{"compound": "RbNaTa2O6", "space_group": "P4/mmm", "method": "DFT (r2SCAN)", "shear modulus [GPa]": 119, "elastic modulus (E) [GPa]": 300}
{"compound": "RbHf7N8", "space_group": "#166", "method": "DFT (r2SCAN)", "shear modulus [GPa]": 128, "elastic modulus (E) [GPa]": 318}
{"compound": "Sc2Co3Ge", "space_group": "#194", "method": "DFT (r2SCAN)", "shear modulus [GPa]": 71, "elastic modulus (E) [GPa]": 181}
{"compound": "KNaMgSnSe4", "space_group": "#89", "method": "r²SCAN+rVV10", "shear modulus [GPa]": 15, "elastic modulus (E) [GPa]": 39}
{"compound": "Zr10MnSb5", "space_group": "#97", "method": "DFT (r2SCAN)", "shear modulus [GPa]": 57, "elastic modulus (E) [GPa]": 147}
{"compound": "Co5Rh16Ge7", "space_group": "#123", "method": "DFT (r2SCAN)", "shear modulus [GPa]": 83, "elastic modulus (E) [GPa]": 219}
{"compound": "ordered W0.75Mo0.25C", "space_group": "#187", "method": "DFT (PBEsol)", "shear modulus [GPa]": 283, "elastic modulus (E) [GPa]": 687}
{"compound": "Mg18GeSe6S13", "space_group": "#146", "method": "r²SCAN+rVV10", "shear modulus [GPa]": 53, "elastic modulus (E) [GPa]": 130}
{"compound": "CaY4AgAlBi", "space_group": "#69", "method": "DFT (r2SCAN)", "shear modulus [GPa]": 29, "elastic modulus (E) [GPa]": 73}
{"compound": "La5CSb3", "space_group": "#193", "method": "DFT (r2SCAN)", "shear modulus [GPa]": 33, "elastic modulus (E) [GPa]": 83}
{"compound": "Al3VO6", "space_group": "#15", "method": "r²SCAN+U", "shear modulus [GPa]": 92, "elastic modulus (E) [GPa]": 239}
{"compound": "Mg12Hf11CrB47C", "space_group": "#8", "method": "DFT (r2SCAN)", "shear modulus [GPa]": 156, "elastic modulus (E) [GPa]": 366}
{"compound": "Th(CN2)2", "space_group": "#148", "method": "DFT (r2SCAN)", "shear modulus [GPa]": 7, "elastic modulus (E) [GPa]": 20}
{"compound": "Fe6GaGe", "space_group": "#225", "method": "DFT (r2SCAN)", "shear modulus [GPa]": 69, "elastic modulus (E) [GPa]": 180}
{"compound": "HfSiS4", "space_group": "#12", "method": "DFT (r2SCAN)", "shear modulus [GPa]": 13, "elastic modulus (E) [GPa]": 32}
{"compound": "Nb2Si", "space_group": "#70", "method": "DFT (r2SCAN)", "shear modulus [GPa]": 117, "elastic modulus (E) [GPa]": 294}
{"compound": "RaNi4O8", "space_group": "#166", "method": "r²SCAN+U", "shear modulus [GPa]": 43, "elastic modulus (E) [GPa]": 112}
{"compound": "Cs3TlNi2Te3S", "space_group": "#4", "method": "DFT (r2SCAN)", "shear modulus [GPa]": 8, "elastic modulus (E) [GPa]": 21}
{"compound": "Ca3YSn8P8", "space_group": "#166", "method": "DFT (r2SCAN)", "shear modulus [GPa]": 21, "elastic modulus (E) [GPa]": 56}
{"compound": "PbMnTeO6", "space_group": "#149", "method": "r²SCAN+U", "shear modulus [GPa]": 51, "elastic modulus (E) [GPa]": 133}
{"compound": "SrNiIn4", "space_group": "#63", "method": "DFT (r2SCAN)", "shear modulus [GPa]": 30, "elastic modulus (E) [GPa]": 77}
{"compound": "PbCu2O4", "space_group": "P4/mnc", "method": "r²SCAN+U", "shear modulus [GPa]": 24, "elastic modulus (E) [GPa]": 65}
{"compound": "Sc2Ni2In", "space_group": "#65", "method": "DFT (r2SCAN)", "shear modulus [GPa]": 40, "elastic modulus (E) [GPa]": 105}
{"compound": "Ti2Ru4SnGe", "space_group": "#141", "method": "r²SCAN+rVV10", "shear modulus [GPa]": 131, "elastic modulus (E) [GPa]": 332}